Calculated properties

Crystal; Case; Method; Remark; Binding energy E_b of the oxygen 1s level with respect to the vacuum level of the surface without adsorbates (calibrated to one measured line) [eV]; O 1s relative binding energy (substrate line set to zero) [eV]; Initial-state component of the O 1s binding energy shift with respect to the substrate line [eV]; Final-state contribution to the O 1s core-level shift relative to the substrate peak [eV]
α-cristobalite SiO2(101) with 4.9 single silanols per nm²; "surface O atom (bonded to Si, and to Al of the adsorbate; 0.4 Å below the adsorbate-free surface's top heavy atom) beside the adsorbed product of the step O-AlCl2* + H2O → O-AlCl(OH)* + HCl (earlier: AlCl3 monomer binds at O-H and loses Cl as HCl), coverage 0.61 per nm²"; r2SCAN ΔSCF on r2SCAN+rVV10 geometries; "its lab check passed, but had no case like this; the product may have lower forms"; 537.09; -0.88; -0.87; -0.01